Simulation summary

Compound  Case  Theory  Remark  dTS(O-H), breaking bond [Å]  ν_imag of the transition state (magnitude, slab frozen) [1/cm]  Bader charge on the adsorbate in the transition state (net) [e]  E_ZPE(TS) − E_ZPE(IS) [eV]
decomposition of surface-bound H2O2 to surface-bound OOH and H on Ir(111) with 7.8 coadsorbed Cl atoms per nm²  1.03 nm² cell  rev-vdW-DF2  the layer rearranges into a higher form than its reference, and a lower one may exist; the search may have missed a lower arrangement of the layer; a reactant or product has no intact minimum  1.50  329  -0.15  -0.17